Compound & Symmetry & Functional & Remark & Formation energy referenced to the I4/mcm phases of LaGaO3 and YGaO3 [meV per atom] \\
\hline
LaYGa2O6 & I-42m & LAK & doubtful: it includes the strain energy of another functional's geometry & 1.406 \\